Crystal & Symmetry & System & Method & Remark & Result \\
\hline
Ge4 Ni4 Pt3 & P3m1 & uniaxially strained by +1.6% along [0001] & SOGGA & - & density of states within about 0.4 eV of the Fermi energy 0.443 states/eV per atom \\
HT-TiPtGe & Pnma & -0.75% biaxial strain in the (001) plane & r2SCAN & doubtful: the average over energy may be far from the value at the Fermi level itself, and can even change the other way & density of states within about 0.4 eV of the Fermi energy 0.395 states/eV per atom \\
ordered Ta$_{0.25}$Nb$_{0.75}$W$_{0.5}$Mo$_{1.5}$ & Immm & - & PBEsol & - & density of states within about 0.4 eV of the Fermi energy 0.510 states/eV per atom \\
C7 Si2 Ti2 W3 & R3m & uniaxially strained by -1% along [0001] & PBEsol & - & density of states within about 0.4 eV of the Fermi energy 0.396 states/eV per atom; energy relative to the unstrained structure 0.859 meV per atom; uniaxial stress σ (positive in tension) -2.537 GPa \\
Al2 Ge1 In2 Mg1 Te8 & Cm & - & MS-B86bl & - & density of states within about 0.4 eV of the Fermi energy 0.173 states/eV per atom \\
Sn3 Ta5 & I4/mcm & - & r2SCAN & doubtful: the average over energy may be far from the value at the Fermi level itself, and can even change the other way & density of states within about 0.4 eV of the Fermi energy 0.514 states/eV per atom \\
B1 C3 Ga4 V8 & R3m & (0001)-plane biaxial strain: -0.8% & r2SCAN & - & density of states within about 0.4 eV of the Fermi energy 0.491 states/eV per atom; energy relative to the unstrained structure 1.669 meV per atom; average in-plane stress (σ$_{xx}$ + σ$_{yy}$)/2 (tensile > 0) -2.940 GPa \\
Ba2 Cu3 In9 Sr1 & Fmm2 & - & r2SCAN & - & density of states within about 0.4 eV of the Fermi energy 0.402 states/eV per atom \\
Rh10SnGe5 & Pm & +1.5% biaxial strain in the (001) plane & PBEsol & - & density of states within about 0.4 eV of the Fermi energy 0.553 states/eV per atom; energy relative to the unstrained structure 5.334 meV per atom; average in-plane stress (σ$_{xx}$ + σ$_{yy}$)/2 (tensile > 0) 3.889 GPa \\
B2 Fe1 Pd1 & Imma & (110)-layered antiferromagnetic order & r2SCAN & - & density of states within about 0.4 eV of the Fermi energy 0.417 states/eV per atom; highest spin magnetic moment among all atomic sites 1.595 μB \\
Y7Ni2TeSe & Imm2 & - & optB88-vdW & - & density of states within about 0.4 eV of the Fermi energy 0.948 states/eV per atom \\
Ti2Nb2WRu3 & P4mm & P4mm order with 33% unlike pairs & MS-PBEl & - & density of states within about 0.4 eV of the Fermi energy 0.557 states/eV per atom \\
gamma-germanium(II) telluride & Pnma & under 4 GPa pressure & LDA & - & density of states within about 0.4 eV of the Fermi energy 0.210 states/eV per atom \\
Au1 Pd1 Sc2 & P4/mmm & - & PBEsol & - & density of states within about 0.4 eV of the Fermi energy 0.765 states/eV per atom \\
ordered TiS$_{0.8}$Se$_{1.2}$ & C2/m & - & r2SCAN+D3(BJ) & - & density of states within about 0.4 eV of the Fermi energy 0.253 states/eV per atom \\
Lu8AsP3Sb4 & #139 & - & BEEF-vdW & - & density of states within about 0.4 eV of the Fermi energy 0.123 states/eV per atom \\
Cu1 In1 Sn1 & P4$_{2}$/mmc & - & LDA & - & density of states within about 0.4 eV of the Fermi energy 0.343 states/eV per atom \\
Ca1 Cu4 P2 & P4$_{2}$/mnm & - & PBEsol & - & density of states within about 0.4 eV of the Fermi energy 0.213 states/eV per atom \\
ScCr2B6 & P6/mmm & - & BLYP+SOC & - & density of states within about 0.4 eV of the Fermi energy 0.503 states/eV per atom; highest spin magnetic moment among all atomic sites 1.684 μB; highest atom-resolved orbital moment m$_{L}$ in absolute value 0.038 μB \\
Ti2SiMoC4 & P3m1 & -3% biaxial strain in the (0001) plane, other dimensions held & r2SCAN & - & density of states within about 0.4 eV of the Fermi energy 0.337 states/eV per atom; energy relative to the unstrained structure 32.43 meV per atom; average in-plane stress (σ$_{xx}$ + σ$_{yy}$)/2 (tensile > 0) -14.76 GPa \\
Ba1 Mn2 P1 Sb1 & I4mm & FM spin arrangement & LDA & - & density of states within about 0.4 eV of the Fermi energy 0.776 states/eV per atom; spin polarization near E$_{F}$ -23.08 %; highest spin magnetic moment among all atomic sites 1.617 μB \\
Sb4Al3PAs6 & R3m & - & PBEsol & - & density of states within about 0.4 eV of the Fermi energy 0.227 states/eV per atom \\
ordered Mo$_{0.5}$W$_{0.5}$NbSe$_{4}$ & Pmm2 & - & PBEsol+SOC & - & density of states within about 0.4 eV of the Fermi energy 0.529 states/eV per atom \\
Bi1 Co2 Cu2 In2 Sb1 & P1 & ordering with P1 symmetry, 67% of pairs unlike & r2SCAN+rVV10 & - & density of states within about 0.4 eV of the Fermi energy 0.543 states/eV per atom \\